Calculated properties

compound & symmetry & functional & remark & highest Γ-point phonon frequency [1/cm] \\
\hline
In$_4$GaAlP$_6$ & P3m1 & GGA-PBEsol & without LO-TO splitting & 432 \\
MoSiC$_2$ & P-4m2 & PET-OMat-S (machine-learned potential) & without LO-TO splitting & 685 \\